Calculated properties

HSE06 hybrid DFT predicts that a neutral gallium vacancy (12-fold site) in SrZn3Ga9 in P-1, No. 2 (relative to the pure elements, supercell of 26 atoms) (remark: doubtful: it includes the strain energy of another functional's geometry) has a defect formation enthalpy ΔHf of 0.16 eV.
DFT (PBEsol) gives a neutral sulfur antisite on the phosphorus site in Sc4Sb2PS in P2/m, No. 10 (relative to the pure elements, supercell of 32 atoms) a defect formation enthalpy ΔHf of -0.79 eV.
PET-MAD-S 1.6 (machine-learned potential) predicts that a neutral Ga-on-Ir antisite in BaIrGa6 in P4/mmm (32-atom cell, from the pure elements) has a defect formation enthalpy ΔHf of 1.08 eV.
mBEEF gives a neutral lanthanum vacancy in LaRh2GaGe in I4mm, No. 107 (relative to the pure elements, supercell of 25 atoms) (remark: doubtful: it includes the strain energy of another functional's geometry) a defect formation enthalpy ΔHf of 4.18 eV.
HSE06 hybrid DFT gives a neutral carbon vacancy (next to 6 Hf) in TiHf2NbC4 in R3m, No. 160 (relative to the pure elements, supercell of 32 atoms) (remark: doubtful: it includes the strain energy of another functional's geometry) a defect formation enthalpy ΔHf of 1.40 eV.
DFT (PBEsol) gives a neutral tungsten vacancy (site 1 of 2) in Ta2W2MoSi10 in Fmm2, No. 42 (relative to the pure elements, supercell of 45 atoms) a defect formation enthalpy ΔHf of 4.05 eV.
r2SCAN meta-GGA gives a neutral hafnium vacancy in HfTi2C3 in I4/mmm, No. 139 (relative to the pure elements, supercell of 30 atoms) a defect formation enthalpy ΔHf of 9.42 eV.
MS-B86bl gives a neutral scandium vacancy (8-fold site) in Sc4PdAg3 in P4/mmm, No. 123 (relative to the pure elements, supercell of 32 atoms) (remark: doubtful: it includes the strain energy of another functional's geometry) a defect formation enthalpy ΔHf of 2.14 eV.
DFT-LDA predicts that a neutral Te vacancy (next to 3 Sb) in ScSbSeTe2 in C2/m (30-atom cell, from the pure elements) (remark: doubtful: it includes the strain energy of another functional's geometry) has a defect formation enthalpy ΔHf of 1.50 eV.
PET-MAD-S 1.6 (machine-learned potential) gives a neutral antimony antisite on the palladium site (site 4 of 5) in Pd12CuSb3 in P4/mmm, No. 123 (relative to the pure elements, supercell of 32 atoms) a defect formation enthalpy ΔHf of -0.16 eV.
DFT (PBEsol) gives a neutral tantalum vacancy in ZnTa2N4 in Fd-3m, No. 227 (relative to the pure elements, supercell of 28 atoms) (remark: doubtful) a defect formation enthalpy ΔHf of 11.10 eV.
r2SCAN meta-GGA gives a neutral Ta vacancy (next to 12 Co, 3 Ta and 1 W) in Ta3WCo8 in P3m1 (36-atom cell, from the pure elements) (remark: doubtful) a defect formation enthalpy ΔHf of -0.18 eV.